Simulation summary

tetragonal Ba2ZnN2 (I4/mmm, No. 139), neutral O_i defect, 25-site supercell, all Δμ = 0 relative to the elemental phases; DFT (LDA) (remark: doubtful: it includes the strain energy of another functional's geometry); E_f: -2.13 eV
CaCu5-type SrPt5, neutral V_Pt defect (8-fold site), 36-atom host supercell, Sr-rich regime; DFT (r2SCAN); E_f: 1.30 eV
Mn4N (Pm-3m), Bi substituting for Mn (12-fold site), 3.12% Bi; DFT (PBEsol) (remark: doubtful); lattice constant a: 3.727 Å; average distance from the impurity site to the 12 nearest atoms: 2.893 Å; relative change in volume per atom: 3.413 %
tetragonal Sc2CoAl8 (P4/mmm, No. 123); AM05; N(E) within ~0.4 eV of EF: 0.334 states/eV per atom
triclinic Cu3Nb2O8 (P-1, No. 2), Ga_Nb defect, 1 out of 4; hybrid DFT (HSE06) (remark: not the ground state); lattice constant a: 5.230 Å; lattice constant b: 5.345 Å; lattice constant c: 6.119 Å; average distance from the impurity site to the 6 nearest atoms: 2.186 Å; relative change in volume per atom: -0.877 %
triclinic Ti3Al7 (P-1, No. 2), neutral Al_Ti defect (next to 10 Al and 2 Ti), 30-atom supercell; DFT (PBEsol); N(E) within ~0.4 eV of EF: 0.476 states/eV per atom
triclinic Cr9Li2Si16 (P1, No. 1), short dopant–dopant distance; DFT (r2SCAN); calculated HOMO-LUMO gap: 0.000 eV
RuCo6Rh2 (Immm); DFT (PBEsol); average distance from Co to its 12 nearest neighbors: 2.506 Å
orthorhombic ordered Mg0.25Cd0.5Hg0.25Te (Amm2, No. 38), In_Cd defect, 1 out of 8; DFT (PBEsol); substitution energy E_sub: 0.81 eV
monoclinic FePTe (P21/c, No. 14); HISS; calculated minimum vertical band gap: 2.128 eV
monoclinic Ag4Cu(110) surface (C2/c, No. 15), 8.7 Å thick film; hybrid DFT (HSE06) (remark: doubtful); N(E) within ~0.2 eV of EF: 0.277 states/eV per atom
Hg2SiS4 (I-42m), (101) surface, 15.1 Å film; rMS-RPBEl; EA: 4.44 eV
MgCu9Sn2 (C2/m), neutral Cu vacancy (site 3 of 3), 36-atom cell, from the pure elements; DFT (PBEsol); E_f: 0.97 eV
Ga3Al5P8 (Amm2), neutral P vacancy (site 6 of 6), 32-atom cell, from the pure elements; MACE-MPA-0 (machine-learned potential); E_f: 3.40 eV
orthorhombic SrLaAgSTe2 (Cmcm, No. 63); DFT (PBEsol); bulk modulus B: 47 GPa
Tl2ZrBr6 (C2/m); HSE12; calculated electronic band gap: 4.01 eV
orthorhombic HfO2(100) surface (Pmn21, No. 31), 5.1 Å thick film; MS1; EA: 2.14 eV; vs expt.: HfO2 (phase not stated): electron affinity = 2.5 eV
tetragonal Co4Ni5(100) surface (I4/mmm, No. 139), 11.0 Å thick film; hybrid DFT (HSE06) (remark: doubtful: it includes the strain energy of another functional's geometry); specific surface energy: 1.91 J/m^2
orthorhombic IrPt2Zn (Cmmm, No. 65), neutral Zn_Pt defect, 32-site supercell, all Δμ = 0 relative to the elemental phases; PET-OMAD-S (machine-learned potential); E_f: -0.01 eV
rhombohedral MgBi2Te4 (R-3m, No. 166); r2SCAN+rVV10; E_form: -0.47 eV atom⁻¹
CaTiF6, slab model of the (001) surface, thickness ≈ 8 Å, H substituted for the outermost F; hybrid DFT (HSE06); calculated minimum vertical band gap: 4.519 eV
monoclinic La2AgP2O (C2/m, No. 12); HISS+SOC; electron band mass: 0.33 m_0
Ca4Mg (Cc), neutral N interstitial, 30-atom cell, Ca-rich; PET-OMat-S (machine-learned potential); E_f: -1.94 eV
tetragonal RaFAt(100) surface (P4/nmm, No. 129), 9.6 Å thick film; hybrid DFT (HSE06); calculated electronic band gap: 3.59 eV
rhombohedral SmTlS2 (R-3m, No. 166); optB86b-vdW+U+SOC; net magnetic moment μ: 1.24 μ_B/atom
hexagonal SrCuBi(11-20) surface (P-6m2, No. 187), 13.6 Å thick film; DFT (PBEsol); calculated electronic band gap: 0.00 eV
NaTlS3 (Cm); hybrid DFT (HSE06); calculated largest spacing between adjacent energy levels near the Fermi level: 1.941 eV; calculated HOMO-LUMO gap: 1.941 eV
hexagonal ordered InSe0.5S0.5 (P63mc, No. 186), Ga_In defect (site 1 of 4), 1 out of 24; rVV10; substitution energy E_sub: -0.14 eV
LaRh6Se8 (R-3); HSE12; N(E) within ~0.4 eV of EF: 0.290 states/eV per atom
Al2NP (Pmc21), C substituting for N, 1 in 16; MS0 (remark: doubtful: it includes the strain energy of another functional's geometry); substitution energy E_sub: 3.21 eV
hexagonal SrAgIn(10-10) surface (P-62m, No. 189), 20.2 Å thick film; hybrid DFT (HSE06); N(E) within ~0.2 eV of EF: 0.493 states/eV per atom
stannite Cu2CdSnSe4 (I-42m, No. 121); DFT (r2SCAN); calculated largest spacing between adjacent energy levels near the Fermi level: 0.576 eV; calculated HOMO-LUMO gap: 0.000 eV; vs expt.: band gap = 0.9 eV (stannite, 298 K)